Computed values

free-standing β-Ga2O3 (001) slab (C2/m phase) with 6 cation layers, indexed on a 12.2 × 3.0 × 5.8 Å cell, 2×1 cell, with 5 H2O taken up on each face per 37 Å² cell by r²SCAN+rVV10 (remark: this method missed its lab check) → surface energy (mean of both faces, relative to the crystal and free H2O at 0 K) -1.11 J/m2, adsorption energy per H2O relative to the bare film (negative if favorable) -1.386 eV
AlH on Pt(111) by rev-vdW-DF2 → smallest bond length between Al of the adsorbate and Pt of the surface 2.46 angstrom, Al–H bond length in the adsorbate 1.58 angstrom
Nb in Im-3m, interstitial N, under 1 bar of N2, if no compound forms by PBEsol on rescaled r²SCAN geometries (remark: the same calculation in r2SCAN missed its lab check on heats of solution; beyond the dilute limit, so only a formal value) → log₁₀ solubility of N (N/host atomic ratio) at 100 °C 33.3, log₁₀ solubility of N (N/host atomic ratio) at 400 °C 16.7, log₁₀ solubility of N (N/host atomic ratio) at 800 °C 9.0
bare α-Al2O3(0001), Cl atom (bonded to Al of the surface) of reacted HCl (split into Cl (on Al) and H (on O)), coverage 0.73 per nm² by PBEsol ΔSCF on r²SCAN+rVV10 geometries (remark: not checked against measurements; other products may be lower) → EB(Cl 2p3/2) − EB(Cl 2p3/2, Cl bonded to H in HCl gas) -3.69 eV